compound  symmetry  case  method  remark  result
CaNi3O4  Pm-3n, #223  -  LDA+U  -  density of states within about 0.4 eV of the Fermi level 0.051 states/eV per atom
(11-20)-oriented InGa2B2P5 surface  R3m, #160  5.4 Å thin film  HSE06  -  mean distance to the nearest neighbour 2.093 Å; distance between the film's outermost nuclei 4.409 Å
Sc2GeSe4  R3m, #160  point defect As_Se (site 1 of 4), sublattice concentration 1/16  r2SCAN  -  theoretical gap between filled and empty levels 0.000 eV
RbCrC2O6  R-3, #148  point defect B_C, sublattice concentration 1/8  r2SCAN+rVV10  -  net spin moment of the cell 11 μB; largest spin moment on one atom 2.583 μB
(110)-oriented K2MnHgCl6 surface  P-1, #2  7.2 Å thin film  r2SCAN+rVV10  not the ground state  electron affinity 3.7 eV
(001)-oriented LiMgCl2Br surface  P21/m, #11  9.0 Å thin film  HISS+SOC  doubtful: it includes the strain energy of another functional's geometry  surface energy 0.2 J/m²
(001)-oriented Ca3FeN3 surface  Cmcm, #63  7.4 Å thin film  HSE06  doubtful: it includes the strain energy of another functional's geometry  surface energy 0.9 J/m²
CrPd5P  P4/mmm  As substituting for P, 1 in 4  HSE06  doubtful: the cells may be in different spin or electronic states, so their differences needn't come from the stated change  density of states within about 0.4 eV of the Fermi level 0.250 states/eV per atom; spin polarisation near the Fermi level 32.85 %; net spin moment of the cell 15.04 μB; largest spin moment on one atom 3.620 μB
TaFeRhZn  F-43m, #216  -  vdW-DF  doubtful: it includes the strain energy of another functional's geometry  formation energy -0.3 eV per atom
Y4Ni2SiGe3  Cm, #8  -  OFR2  doubtful: it includes the strain energy of another functional's geometry  formation energy -0.9 eV per atom
W5Mo7  C2/m, #12  -  PBEsol  without LO-TO splitting  highest zone-center phonon 270 cm⁻¹
Ta4CoP  I422, #97  -  r2SCAN  -  density of states within about 0.4 eV of the Fermi level 0.564 states/eV per atom